Formula, System, Method, Remark, Result
surface reaction Al(N(CH₃)₂)Cl(ads) → Al(N(CH₃)₂)(ads) + Cl(ads) on NiAl(100) with Al termination, -, RPBE//rev-vdW-DF2, this method puts whole depositions too far uphill, reaction energy (each species adsorbed separately) 0.15 eV
"Al(CH₃)₃Br* → Al(CH₃)₃* + Br* on D0₂₃-ZrAl₃(110), Al-terminated", -, RPBE//rev-vdW-DF2, this method puts whole depositions too far uphill, reaction energy (each species adsorbed separately) -0.43 eV
a-Al₂SiO₅, "reaction Al-O + HCl → Al-Cl + H-O of one molecule with one Al-O bond, a single typical 1.91 Å bond between the attacked Al (bound to 6 O) and the leaving O (bound to 3 Al, angles to the bond 95° and 164°)", rev-vdW-DF2 on r²SCAN+rVV10 geometries, the same calculation in r2SCAN+rVV10 missed its lab check on reaction energies; a learned potential made the glass; other bonds change too; the search is unsure in glasses with a metal; the molecule falls apart with no barrier, "reaction energy (from the free gas and the empty glass, negative if favourable) 1.11 eV"
the reaction SiH4* → SiH3* + H* on Si-terminated NiSi2(111) precovered with 15.6 Ni per nm², 1.15 nm² cell, RPBE//rev-vdW-DF2, not checked against measurements, reaction energy (each species adsorbed separately) -0.11 eV
slab of Ge(111) whose top-layer atoms are each capped with one H, "etch step (*Ge)GeHCl2 → *GeH + GeCl2(g) (GeCl2 leaving), lateral cell size: 1.25 nm²", r²SCAN+rVV10, this method missed its lab check on desorption, reaction energy (to the separated products) 1.15 eV
AlH(CH₃)₂ + Ti(CH₃)Cl₃ → AlH(CH₃)₂Cl + Ti(CH₃)Cl₂ reaction with all species adsorbed on Al-terminated Al₃Ti(110), -, optB88-vdW//rev-vdW-DF2, this method puts whole depositions too far uphill, reaction energy (each species adsorbed separately) 0.28 eV
otherwise H-covered diamond(001)-2×1, "reaction BH2* → BH* + H* (decomposition of an adsorbed fragment; the group's H moves to a surface C atom that is bonded to its site) at the two atoms of one dimer (C-BH2 and bare C), 1.01 nm² cell", rev-vdW-DF2//r²SCAN+rVV10, not checked against measurements; other bonds change too; the surface rearranged as it relaxed, reaction energy 0.41 eV
"OH-terminated SiO₂(101) (α-cristobalite, single silanols, 4.9 OH nm⁻²)", "etch step (*O)3Si(CH3) + HF(g) + H2O(g) → (*O)3SiF + CH4(g) + H2O(g) (HF replacing CH3, with H2O as the proton's relay), lateral cell size: 1.63 nm²", rev-vdW-DF2//r²SCAN+rVV10, not checked against measurements; other bonds change too, "reaction energy (from the separated reactants to the separated products) -1.26 eV; reaction energy (from the separated reactants to the adsorbed products, before desorption) -1.69 eV; desorption energy of both gaseous products 0.43 eV"
the reaction CH2CHCH2* → CH2CCH2* + H* on Ni-terminated δ-Ni2Si(100) (axes b < a < c) precovered with 1.9 Cl per nm², 1.05 nm² cell, rev-vdW-DF2, "not checked against measurements; the layer rearranges into a higher form than its reference, and a lower one may exist", reaction energy (each species adsorbed separately) 1.00 eV
elementary step cyclo[C(CH₂O)CHCHCHCH]* → cyclo[C(CHO)CHCHCHCH]* + H* on the Rh(100) surface, -, RPBE//rev-vdW-DF2, not checked against measurements, reaction energy (each species adsorbed separately) -0.21 eV
NH₃(ads) → NH₂(ads) + H(ads) on Al/Cu-terminated θ-CuAl₂(101), -, r²SCAN+rVV10//rev-vdW-DF2, not checked against measurements, reaction energy (each species adsorbed separately) -0.52 eV
Si₄₀O₇₀ model of amorphous SiOₓ with x = 1.75, "reaction Si-O + HBr → Si-Br + H-O of one molecule with one Si-O bond, attack on Si bonded to 3 O and 1 Si, at one 1.65 Å bond chosen for a low-energy TS, the leaving O linking 2 Si at 135°", r²SCAN on r²SCAN+rVV10 geometries, the same calculation in r2SCAN+rVV10 missed its lab check on reaction energies; the glass is a bond-switching model, "reaction energy (from the free gas and the empty glass, negative if favourable) 0.14 eV"
"TiSi₂(131) surface step Si₂Cl₆(ad) → SiCl₂SiCl₃(ad) + Cl(ad) (Strukturbericht C54, Si/Ti-terminated, cell edges a < b < c)", -, r²SCAN+rVV10//rev-vdW-DF2, not checked against measurements, reaction energy (each species adsorbed separately) -2.55 eV
reaction Si3H8* → SiH3SiH2* + SiH3* on Ni/Si-terminated NiSi(111) precovered with 1.9 Me-amd per nm², "1.54 nm² cell, Me-amd: N,N'-dimethylacetamidinate", rev-vdW-DF2, "not checked against measurements; the layer rearranges into a higher form than its reference, and a lower one may exist; an adsorbed state may be short-lived; it may split as it lands; the search may have missed a lower arrangement of the layer", reaction energy (each species adsorbed separately) -1.29 eV
(100) surface of HfF₄, "ligand transfer F* + Al(CH3)3 → CH3* + AlF(CH3)2, which hands CH3 to a top Hf atom (originally bonded to 6 F; already with 2 CH3 in place of as many F), in-plane supercell area: 1.52 nm2", r²SCAN+rVV10, not checked against measurements; the ligand ends on another atom; the product has a lower form, reaction energy (from the separated reactants to the separated products) 1.37 eV
amorphous Al3O3N, "reaction Al-O + HBr → Al-Br + H-O of one molecule with one Al-O bond, at one 1.74 Å bond picked for a low transition state, with the attacked Al bonded to 2 O and 2 N, and the leaving O to 3 Al at angles of 90° and 124° to the bond", PBE0-D3(BJ) on r²SCAN+rVV10 geometries, the same calculation in r2SCAN+rVV10 missed its lab check on reaction energies; a learned potential made the glass; other bonds change too; the search is unsure in glasses with a metal; the molecule falls apart with no barrier; the attacked bond doesn't fully break, "reaction energy (from the free gas and the empty glass, negative if favourable) 0.69 eV"
dissociation of adsorbed C₆H₆ into adsorbed cyclo[CCHCHCHCHCH] and adsorbed H on Ir(100), -, RPBE//rev-vdW-DF2, not checked against measurements, reaction energy (each species adsorbed separately) 0.72 eV
hydrogenated a-Si containing 10 atomic percent hydrogen (represented by H₁₂Si₁₀₈), "reaction Si-Si + HCl → Si-Cl + H-Si of one molecule with one Si-Si bond, selected typical bond: 2.37 Å, target Si coordination: 4 Si, leaving Si coordination: 4 Si, angles to the bond at the leaving atom: 90°, 96°, 116°", PBE0-D3(BJ) on r²SCAN+rVV10 geometries, the same calculation in r2SCAN+rVV10 missed its lab check on reaction energies; a learned potential made the glass; some cells of the glass have a lower form; the molecule splits at another bond first, "reaction energy (from the free gas and the empty glass, negative if favourable) 0.78 eV"
reaction Al(acac)Cl2* → Al(acac)Cl* + Cl* on Al/Cu-terminated η2-CuAl(001) (axes b < c < a), acac: acetylacetonate, r²SCAN+rVV10//rev-vdW-DF2, this method puts whole depositions too far uphill, reaction energy (each species adsorbed separately) -0.25 eV
the reaction SiBr2I* → SiBrI* + Br* on Mo/Si-terminated tetragonal MoSi2(110), -, RPBE//rev-vdW-DF2, not checked against measurements, reaction energy (each species adsorbed separately) -0.19 eV
step H₂O* + Br* → HBr* + OH* on Mo(321) with a preadsorbed Br coverage of 6.3 nm⁻², periodic surface cell of 1.11 square nanometres, rev-vdW-DF2, not checked against measurements, reaction energy (each species adsorbed separately) 0.68 eV
Ir(CH₂CHCH₂)* → Ir(CH₂CHCH)* + H* on Si-terminated IrSi(011) (b < a < c) with 15.3 Si nm⁻² preadsorbed, periodic surface cell of 1.57 square nanometres, r²SCAN+rVV10//rev-vdW-DF2, this method puts whole depositions too far uphill; the surface itself rearranges; an adsorbed state may be short-lived; the layer is metastable, reaction energy (each species adsorbed separately) 0.26 eV
amorphous As2Se3, "reaction Se-Se + HF → Se-F + H-Se of one molecule with one Se-Se bond, lowest found in a search over such bonds", rev-vdW-DF2 on r²SCAN+rVV10 geometries, the same calculation in r2SCAN+rVV10 missed its lab check on reaction energies; a learned potential made the glass; the attacked bond doesn't fully break, "reaction energy (from the free gas and the empty glass, negative if favourable) 0.86 eV"
uncovered (110) surface of TiO₂ in the rutile structure, "etch step *TiCl + HCl(g) → *TiCl-Cl + H (on 1 O) (HCl splitting its H-Cl bond; once the site has reacted with 1 HCl), in-plane supercell area: 1.15 nm2", ωB97M-V//r²SCAN+rVV10, not checked against measurements; other bonds change too; sensitive to the slab's thickness, reaction energy (from the separated reactants to the product) -1.31 eV
reaction Al(N(CH₃)₂)(EtCp)* → Al(EtCp)* + N(CH₃)₂* on Al/Ru-terminated RuAl(110), -, optB88-vdW//rev-vdW-DF2, "this method puts whole depositions too far uphill; an adsorbate's ring lies on the surface, and has nearly left its metal", reaction energy (each species adsorbed separately) 0.36 eV
elementary step COH* → OH* + C* on CoAl(110) with mixed Al/Co termination, -, r²SCAN+rVV10//rev-vdW-DF2, not checked against measurements; the slab's lower magnetic state isn't used, reaction energy (each species adsorbed separately) -0.64 eV
"Si(001)-2×1 surface with a single subsurface Ge atom beneath the reactive site, otherwise clean", "reaction SiH3* → SiH2* + H* (decomposition of an adsorbed fragment; the group's H moves to a surface Si atom that is three or more bonds from its site) at the two atoms of one dimer (Si-SiH3 and Si-H), 2.36 nm² simulation cell", rev-vdW-DF2//r²SCAN+rVV10, not checked against measurements; a bare dimer is flat rather than buckled in some state, "reaction energy 0.75 eV; reaction energy (to the product, at the best site found) -0.83 eV"
surface reaction H₂* + Cl* ⟶ HCl* + H* over mixed Al–Rh-terminated RhAl(110) with 6.9 nm⁻² of preadsorbed Cl, periodic surface cell of 1.01 square nanometres, RPBE//rev-vdW-DF2, not checked against measurements; an adsorbed state may be short-lived, reaction energy (each species adsorbed separately) 0.48 eV
the reaction C2H6* → C2H5* + H* on Si-terminated Mo5Si3(110), -, optB88-vdW//rev-vdW-DF2, not checked against measurements, reaction energy (each species adsorbed separately) -0.23 eV
cyclo[C(C(CH₂)(CH₃))CHCHC(CH₃)(O)CHCH]_ad → cyclo[C(C(CH)(CH₃))CHCHC(CH₃)(O)CHCH]_ad + H_ad on the (10-11) surface of Ru, -, r²SCAN+rVV10//rev-vdW-DF2, not checked against measurements, reaction energy (each species adsorbed separately) -0.34 eV
"hydroxylated bixbyite In2O3(111), with 3.4 bridging OH per nm²", "reaction O-InMe2* + O3 → O-InMe(OOOMe)* (oxidant's insertion; following O-H* + InMe3 → O-InMe2* + CH4; the grafted In is bonded to one O and one OH of the surface), 1.78 nm² cell", rev-vdW-DF2//r²SCAN+rVV10, not checked against measurements, reaction energy (from the separated reactants to the product) -2.79 eV
pristine α-Al₂O₃(1-102), "etch step *AlF + HF(g) → *AlF-F + H (on 1 O), where F is shared with Al (HF splitting its H-F bond; once the site has reacted with 1 HF), lateral cell size: 1.22 nm²", rev-vdW-DF2//r²SCAN+rVV10, not checked against measurements, reaction energy (from the separated reactants to the product) -1.01 eV